Simulation summary

formula; space group; theory; result
orthorhombic SnGa₂AuSr; Imm2; r2SCAN; "number of electrons in occupied 5d states per Au atom 9.6; centroid of the occupied Au 5d PDOS (E_F = 0) -5.17 eV; number of electrons in occupied 4s states per Ga atom 1.3; centroid of the occupied Ga 4s PDOS (E_F = 0) -6.05 eV; number of electrons in occupied 4p states per Ga atom 2.3; centroid of the occupied Ga 4p PDOS (E_F = 0) -3.18 eV"
triclinic Ni₇Li₄O₁₄; P1̄; r2SCAN+U; "number of electrons in occupied 3d states per Ni atom 8.0; barycentre of the filled part of the Ni 3d band referenced to the valence band edge E_v -3.71 eV; number of electrons in occupied 2p states per O atom 5.0; barycentre of the filled part of the O 2p band referenced to the valence band edge E_v -3.35 eV"
monoclinic RhY₆Se₃S₂; C2/m; r2SCAN; "number of electrons in occupied 4d states per Y atom 2.1; number of electrons in occupied 4d states per Rh atom 8.4; centroid of the occupied Rh 4d PDOS (E_F = 0) -2.66 eV; number of electrons in occupied 4p states per Se atom 4.7; centroid of the occupied Se 4p PDOS (E_F = 0) -4.78 eV; number of electrons in occupied 3p states per S atom 4.6"
monoclinic Zn₃Pt₄Mg₂; C2/m; r2SCAN; "number of electrons in occupied 5d states per Pt atom 9.4; centroid of the occupied Pt 5d PDOS (E_F = 0) -3.24 eV; number of electrons in occupied 3d states per Zn atom 10; centroid of the occupied Zn 3d PDOS (E_F = 0) -7.39 eV"
tetragonal Zn₅AgNi₄; P4/mmm; r2SCAN; "number of electrons in occupied 3d states per Ni atom 9.1; centroid of the occupied Ni 3d PDOS (E_F = 0) -1.85 eV; number of electrons in occupied 4d states per Ag atom 9.9; centroid of the occupied Ag 4d PDOS (E_F = 0) -5.44 eV; number of electrons in occupied 3d states per Zn atom 10; centroid of the occupied Zn 3d PDOS (E_F = 0) -7.54 eV"
Ag2TiV2S6; C2/m; r2SCAN; "number of electrons in occupied 3p states per S atom 4.7; barycentre of the filled part of the S 3p band referenced to the valence band edge E_v -3.55 eV"
monoclinic ScPdAcSe₃; P2₁/m; r2SCAN; "number of electrons in occupied 4d states per Pd atom 9.3; barycentre of the filled part of the Pd 4d band referenced to the valence band edge E_v -2.27 eV; number of electrons in occupied 3d states per Sc atom 1.7; number of electrons in occupied 6d states per Ac atom 1.9; number of electrons in occupied 5f states per Ac atom 0.4; barycentre of the filled part of the Ac 5f band referenced to the valence band edge E_v -2.93 eV"
Sr2PdGa4Ge3; P-4m2; r2SCAN; "number of electrons in occupied 4d states per Pd atom 9.4; centroid of the occupied Pd 4d PDOS (E_F = 0) -3.11 eV; number of electrons in occupied 4s states per Ga atom 1.2; centroid of the occupied Ga 4s PDOS (E_F = 0) -6.54 eV; number of electrons in occupied 4p states per Ga atom 2.2; centroid of the occupied Ga 4p PDOS (E_F = 0) -3.89 eV"
hexagonal Co₅Hf; P6/mmm; r2SCAN; "number of electrons in occupied 5d states per Hf atom 3.2; centroid of the occupied Hf 5d PDOS (E_F = 0) -2.89 eV; number of electrons in occupied 3d states per Co atom 7.8; centroid of the occupied Co 3d PDOS (E_F = 0) -2.90 eV"
hexagonal AlMgSc; P6₃/mmc; r2SCAN; "number of electrons in occupied 3d states per Sc atom 2.1; centroid of the occupied Sc 3d PDOS (E_F = 0) -1.47 eV; number of electrons in occupied 3p states per Al atom 3.0; centroid of the occupied Al 3p PDOS (E_F = 0) -2.09 eV"
orthorhombic RbTa₃O₁₂Te₂; Pbcm; r2SCAN; "number of electrons in occupied 5p states per Te atom 1.8; barycentre of the filled part of the Te 5p band referenced to the valence band edge E_v -4.19 eV; number of electrons in occupied 2p states per O atom 4.9; barycentre of the filled part of the O 2p band referenced to the valence band edge E_v -2.47 eV"
rhombohedral CsKB₂F₈; R3̄m; r2SCAN; "number of electrons in occupied 5p states per Cs atom 6.0; barycentre of the filled part of the Cs 5p band referenced to the valence band edge E_v -3.31 eV; number of electrons in occupied 3p states per K atom 6.0; barycentre of the filled part of the K 3p band referenced to the valence band edge E_v -8.58 eV; number of electrons in occupied 2p states per B atom 0.8; barycentre of the filled part of the B 2p band referenced to the valence band edge E_v -3.90 eV"